Simulation summary

| formula | space group | case | method | remark | result |
|---|---|---|---|---|---|
| Sr3CuAg2As3 | R32 | -2% biaxial strain in the (10-10) plane | r2SCAN | without LO-TO splitting | highest Γ-point phonon frequency 227 cm^-1 |
| rhombohedral Ge$_2$Sn$_3$ | No. 160 | - | PBEsol+D3 | doubtful: it includes the strain energy of another functional's geometry | formation energy per atom 0.0 eV atom⁻¹ |
| AlGe2Sb | I-42d | on the lattice of GaGe2Sb | PBEsol | without LO-TO splitting | highest Γ-point phonon frequency 369 cm^-1 |
| Mg3BN3 | P4/mmm | +3.6% shear strain between [110] and [001] | OFR2 | - | calculated energy gap 0.4 eV |
| orthorhombic Ge$_3$Y | No. 63 | under uniaxial strain of +1% in the [010] direction | CHGNet 0.3.0 (machine-learned potential) | - | lowest Γ-point phonon frequency excluding acoustic modes (imaginary reported as negative) -63.83 cm^-1 |
| trigonal Lu$_2$S$_2$Te | No. 164 | - | PBEsol | - | bulk modulus K 70 GPa |
| hexagonal AuCoTa | No. 194 | - | HSE06 | doubtful | D(E) averaged from about 0.2 eV below to about 0.2 eV above E$_F$ 0.719 states/eV per atom |
| tetragonal W$_2$Zr$_3$ | No. 139 | - | r2SCAN | - | calculated density 10.74 g/cm3; nearest-neighbor distance averaged over all atoms 2.852 angstrom; unit-cell edge length a 3.390 angstrom; cell parameter along the c axis 17.25 angstrom; Zr-site bond distance averaged over the first neighbor shell 3.141 angstrom |
| CdTa2O6 | Imm2 | - | AM05 | - | cell volume per atom 13 Å^3/atom |
| monoclinic N$_3$OS$_2$Sc$_6$ | No. 12 | - | MACE-MPA-0 (machine-learned potential) | - | aggregate shear-wave velocity V$_S$ 4.878 km/s; Θ$_D$ (elastic) 679.8 K |
| tetragonal AgCuHgS$_4$Sn | No. 82 | +1% (100) biaxial strain | HSE06 | - | cell volume per atom 23 Å^3/atom |
| orthorhombic CoNiSi$_3$V | No. 24 | - | HSEsol | - | calculated energy gap 0.4 eV |
| tetragonal B$_2$NP | No. 115 | +3% (110) biaxial strain | PBEsol | - | calculated minimum vertical band gap 1.002 eV |
| orthorhombic C$_4$HfTi$_3$ | No. 65 | - | HSE06 | - | D(E) averaged from about 0.2 eV below to about 0.2 eV above E$_F$ 0.097 states/eV per atom |
| cubic IrPTe | No. 198 | - | LDA | - | reciprocal of the direction-averaged inverse hole effective mass 0.363 m0; G$_{VRH}$ 112.4 GPa; isotropic Young's modulus in the Voigt–Reuss–Hill (VRH) scheme 281.2 GPa; stiffness matrix element C11 381.9 GPa; stiffness matrix element C12 91.85 GPa |
| Co3PtMn4 | Im-3m | - | PET-OMat-S (machine-learned potential) | - | formation energy per atom -0.1 eV atom⁻¹ |